Simulation summary

r2SCAN+rVV10 gives the reaction SiH2* → SiH* + H* (decomposition of an adsorbed fragment; the group's H moves to a surface Si atom that is bonded to its site) bridging neighbouring atoms of two dimers in one row (Si and Ge) on Si(001)-(2×1) with no spectator adsorbates around the reaction site (slab model with a 2.36 nm² lateral cell) (remark: a state with two lone dangling bonds may have a lower, spin-polarized form) a difference in zero-point energy between products and reactants (products minus reactants) of -0.04 eV.

PBEsol on r2SCAN+rVV10 geometries gives an MFM capacitor of P4mm-phase BaTiO3 (001) with its O-terminated RuO2(110) top and bottom electrodes shorted (11 cation planes thick, ending in BaO, rutile RuO2 strained to fit the film, single domain) (remark: the same calculation in HSE06 missed its lab check; an interface reacted; sensitive to spin) a Schottky barrier for electrons Φ_Bn (P away from the contact) of 0.58 eV, a Φ_n (P pointing toward the interface) of 0.52 eV, a hole injection barrier at the electrode from which the polarization points away of 1.22 eV and a hole Schottky barrier height with polarization pointing toward the interface of 1.29 eV.

rev-vdW-DF2//r2SCAN+rVV10 gives the ligand transfer F* + CCl4 → Cl* + CFCl3, which hands Cl to a top Al atom (originally bonded to 3 O and 3 F) on fluorinated α-Al2O3(0001), with 15.3 F per nm² (1.37 nm² cell) (remark: r2SCAN+rVV10 missed its lab check on barriers; a lower path may exist; a surface atom is also pulled from its site; the product has a lower form) an overall activation barrier including product desorption (maximum energy increase from any state to a subsequent one) of 2.58 eV.

rev-vdW-DF2 predicts that Ir(CH3)(CO)3 on the mixed aluminum/iridium-terminated IrAl (110) surface (remark: this method missed its lab check; some starts fell apart, so it may be short-lived) has a reaction energy to form it from solid iridium and gaseous CH4, H2O and H2 of 4.30 eV.

r²SCAN gives a Ga atom (with a share of the trapped electrons; neighbours O at 1.85, 1.85 and 1.97 Å; nearest metal In at 2.77 Å; 5.24 Å from the defect) at interstitial H (charge -1; as a hydroxyl; nearest metals Ga at 2.4 Å, Zn at 2.6 Å, Ga at 2.6 Å, Ga at 2.6 Å and In at 2.9 Å) in amorphous mixed oxide of indium, gallium and zinc in the atomic proportions 2:1:1 (remark: a learned potential made the glass; the structure isn't a minimum in HSE06; metals trap two of the electrons, and in HSE06 such forms are almost never as stable as charge +1; includes a lasting rearrangement of the glass) a Δn_s in the atomic sphere relative to the same atom without the defect of 0.05.

PBE0-D3(BJ)//ωB97X-D3(BJ) gives the reaction SeH(NCO)(g) + e⁻ → SeH(g) + NCO⁺(g) + 2e⁻ (remark: not checked against measurements) a thermochemical threshold E_th(0 K) of 14.24 eV.

r2SCAN+rVV10 gives the band of the symmetric C-H stretch of CH3 bonded to O (one mode per cell) at the reacting site after the step N-H* + Hf(MeCp)2Me(OMe) → N-Hf(MeCp)2(OMe)* + CH4 on β-Si3N4(0001) (NH2: 6.0 nm⁻², NH: 6.0 nm⁻²) (computational cell 1.5 nm² in area) (remark: the product may have lower forms) an average length of the bonds undergoing the stretching vibration of 1.099 angstrom and an axial component of the bond's Cartesian interatomic force constant of 27.8 eV/Å².

r²SCAN gives an O atom (bonded to 2 Hf at 2.05 to 2.07 Å and 1 Ti at 2.13 Å; 2.4 Å from the defect's centre; 2.1 Å into the amorphous HfO2 from the electrode's outer plane) at interstitial O (1.5 Å into the amorphous HfO2 from the electrode's outer plane) in a stack of TiN(001)/a-HfO2/TiN(001) stack with 5.2 extra O atoms per nm² (remark: one small model of the interface; the stack has a lower, rebuilt form; includes a wider rearrangement of the stack; atoms move off their sites) a Bader partial charge q of oxygen (ground state) of -1.32 e and a number of electrons gained by the core-ionized atom in bands within ~1 eV of E_F of -0.01.